Computed values

Hf6CoBi2 (P-62m) by DFT-r2SCAN → unscreened Drude plasma frequency ħω_p 3.27 eV, lowest principal unscreened plasma frequency 1.69 eV, lowest plasmon energy ħω_pl 18.02 eV, fraction of incident sunlight absorbed by an opaque specimen 46 %, T_vis of a 10 nm film 25 %, width of the hyperbolic frequency range 0.00 eV
Ti2NbPtN (P4/mmm) by DFT-r2SCAN → unscreened Drude plasma frequency ħω_p 3.69 eV, lowest principal unscreened plasma frequency 3.48 eV, lowest plasmon energy ħω_pl 13.59 eV, fraction of incident sunlight absorbed by an opaque specimen 43 %, T_vis of a 10 nm film 21 %, width of the hyperbolic frequency range 0.00 eV
YGa3Al2 (C2/c) by DFT-r2SCAN → unscreened Drude plasma frequency ħω_p 4.72 eV, lowest principal unscreened plasma frequency 4.17 eV, lowest plasmon energy ħω_pl 14.20 eV, LSPR quality factor −ε′/ε″ (λ = 633 nm) 0.30, fraction of incident sunlight absorbed by an opaque specimen 31 %, T_vis of a 10 nm film 12 %
YMgFe4 (F-43m) by DFT-r2SCAN → unscreened Drude plasma frequency ħω_p 3.58 eV, lowest plasmon energy ħω_pl 9.32 eV, LSPR quality factor −ε′/ε″ (λ = 633 nm) 0.25, fraction of incident sunlight absorbed by an opaque specimen 38 %, T_vis of a 10 nm film 28 %, average interband contribution to Im(ε) in the 800–2500 nm range 47
SrRhP (P213) by DFT-r2SCAN → unscreened Drude plasma frequency ħω_p 2.42 eV, lowest plasmon energy ħω_pl 13.93 eV, fraction of incident sunlight absorbed by an opaque specimen 49 %, T_vis of a 10 nm film 28 %, average interband contribution to Im(ε) in the 800–2500 nm range 27
ZrMn4Al (F-43m) by DFT-r2SCAN → unscreened Drude plasma frequency ħω_p 2.07 eV, lowest plasmon energy ħω_pl 16.95 eV, LSPR quality factor −ε′/ε″ (λ = 633 nm) 0.23, fraction of incident sunlight absorbed by an opaque specimen 38 %, T_vis of a 10 nm film 19 %, average interband contribution to Im(ε) in the 800–2500 nm range 50
TiNb14Sn (P4/mmm) by DFT-r2SCAN → unscreened Drude plasma frequency ħω_p 5.06 eV, lowest plasmon energy ħω_pl 11.07 eV, LSPR quality factor −ε′/ε″ (λ = 633 nm) 0.40, fraction of incident sunlight absorbed by an opaque specimen 33 %, T_vis of a 10 nm film 23 %, width of the hyperbolic frequency range 0.00 eV
La4O (Pm-3m) by r²SCAN+rVV10 → unscreened Drude plasma frequency ħω_p 4.77 eV, lowest plasmon energy ħω_pl 7.39 eV, LSPR quality factor −ε′/ε″ (λ = 633 nm) 1.0, fraction of incident sunlight absorbed by an opaque specimen 25 %, T_vis of a 10 nm film 25 %, average interband contribution to Im(ε) in the 800–2500 nm range 48
Nb3In (P4/mmm) by DFT-r2SCAN → unscreened Drude plasma frequency ħω_p 3.96 eV, lowest principal unscreened plasma frequency 3.52 eV, lowest plasmon energy ħω_pl 18.75 eV, LSPR quality factor −ε′/ε″ (λ = 633 nm) 0.04, fraction of incident sunlight absorbed by an opaque specimen 39 %, T_vis of a 10 nm film 17 %
Y3Ag4Ge2Si2 (Immm) by DFT-r2SCAN → unscreened Drude plasma frequency ħω_p 2.97 eV, lowest principal unscreened plasma frequency 2.06 eV, lowest plasmon energy ħω_pl 14.46 eV, fraction of incident sunlight absorbed by an opaque specimen 52 %, T_vis of a 10 nm film 25 %, width of the hyperbolic frequency range 0.00 eV
HfNbCu2Si4 (P4mm) by DFT-r2SCAN → unscreened Drude plasma frequency ħω_p 3.11 eV, lowest principal unscreened plasma frequency 1.68 eV, lowest plasmon energy ħω_pl 19.52 eV, fraction of incident sunlight absorbed by an opaque specimen 45 %, T_vis of a 10 nm film 19 %, width of the hyperbolic frequency range 0.04 eV
SrCa2Pt7B2 (R-3m) by DFT-r2SCAN → unscreened Drude plasma frequency ħω_p 3.08 eV, lowest principal unscreened plasma frequency 2.62 eV, lowest plasmon energy ħω_pl 12.61 eV, LSPR quality factor −ε′/ε″ (λ = 633 nm) 0.46, fraction of incident sunlight absorbed by an opaque specimen 39 %, T_vis of a 10 nm film 29 %
Au7In2SnBi2 (C2/m) by DFT-r2SCAN → unscreened Drude plasma frequency ħω_p 5.78 eV, lowest principal unscreened plasma frequency 3.31 eV, lowest plasmon energy ħω_pl 9.49 eV, LSPR quality factor −ε′/ε″ (λ = 633 nm) 1.0, fraction of incident sunlight absorbed by an opaque specimen 24 %, T_vis of a 10 nm film 23 %
YNi4Au (F-43m) by DFT-r2SCAN → unscreened Drude plasma frequency ħω_p 3.24 eV, LSPR quality factor −ε′/ε″ (λ = 633 nm) 0.43, fraction of incident sunlight absorbed by an opaque specimen 37 %, T_vis of a 10 nm film 22 %, average interband contribution to Im(ε) in the 800–2500 nm range 47
TiTaS3 (P21/m) by DFT-r2SCAN → unscreened Drude plasma frequency ħω_p 2.52 eV, lowest principal unscreened plasma frequency 2.18 eV, lowest plasmon energy ħω_pl 21.65 eV, fraction of incident sunlight absorbed by an opaque specimen 55 %, T_vis of a 10 nm film 48 %, width of the hyperbolic frequency range 0.00 eV
Ba2SrSn2As4 (C2/m) by r²SCAN+rVV10 → unscreened Drude plasma frequency ħω_p 2.91 eV, lowest principal unscreened plasma frequency 0.30 eV, lowest plasmon energy ħω_pl 11.59 eV, interband transition threshold 0.38 eV, fraction of incident sunlight absorbed by an opaque specimen 58 %, T_vis of a 10 nm film 35 %
LaY3Co (Pm-3m) by DFT-r2SCAN → unscreened Drude plasma frequency ħω_p 2.52 eV, lowest plasmon energy ħω_pl 11.36 eV, LSPR quality factor −ε′/ε″ (λ = 633 nm) 0.03, fraction of incident sunlight absorbed by an opaque specimen 43 %, T_vis of a 10 nm film 26 %, average interband contribution to Im(ε) in the 800–2500 nm range 31
CaMg11Ag (C2/m) by DFT-r2SCAN → unscreened Drude plasma frequency ħω_p 5.22 eV, lowest principal unscreened plasma frequency 5.05 eV, lowest plasmon energy ħω_pl 10.28 eV, LSPR quality factor −ε′/ε″ (λ = 633 nm) 1.6, fraction of incident sunlight absorbed by an opaque specimen 17 %, T_vis of a 10 nm film 25 %
Ca2ScZrBi4 (P2/m) by r²SCAN+rVV10 → unscreened Drude plasma frequency ħω_p 2.89 eV, lowest principal unscreened plasma frequency 2.20 eV, lowest plasmon energy ħω_pl 14.47 eV, fraction of incident sunlight absorbed by an opaque specimen 57 %, T_vis of a 10 nm film 45 %, width of the hyperbolic frequency range 0.00 eV
Cu2Zn7Ga2 (C2/m) by DFT-r2SCAN → unscreened Drude plasma frequency ħω_p 7.07 eV, lowest principal unscreened plasma frequency 6.22 eV, lowest plasmon energy ħω_pl 13.28 eV, LSPR quality factor −ε′/ε″ (λ = 633 nm) 0.74, fraction of incident sunlight absorbed by an opaque specimen 20 %, T_vis of a 10 nm film 10 %
HfZrSbP (P-3m1) by DFT-r2SCAN → unscreened Drude plasma frequency ħω_p 2.53 eV, lowest principal unscreened plasma frequency 2.25 eV, lowest plasmon energy ħω_pl 18.43 eV, fraction of incident sunlight absorbed by an opaque specimen 48 %, T_vis of a 10 nm film 29 %, width of the hyperbolic frequency range 0.00 eV
Zr5Si3Sb (P63/mcm) by DFT-r2SCAN → unscreened Drude plasma frequency ħω_p 2.74 eV, lowest principal unscreened plasma frequency 2.15 eV, lowest plasmon energy ħω_pl 17.01 eV, fraction of incident sunlight absorbed by an opaque specimen 46 %, T_vis of a 10 nm film 26 %, width of the hyperbolic frequency range 0.00 eV
Zn3Al7 (C2/m) by DFT-r2SCAN → unscreened Drude plasma frequency ħω_p 11.00 eV, lowest principal unscreened plasma frequency 10.68 eV, lowest plasmon energy ħω_pl 15.60 eV, LSPR quality factor −ε′/ε″ (λ = 633 nm) 0.83, fraction of incident sunlight absorbed by an opaque specimen 11 %, T_vis of a 10 nm film 7 %
MnRu3 (P63/mmc) by DFT-r2SCAN → unscreened Drude plasma frequency ħω_p 5.43 eV, lowest principal unscreened plasma frequency 5.27 eV, lowest plasmon energy ħω_pl 10.25 eV, fraction of incident sunlight absorbed by an opaque specimen 32 %, T_vis of a 10 nm film 7 %, width of the hyperbolic frequency range 0.00 eV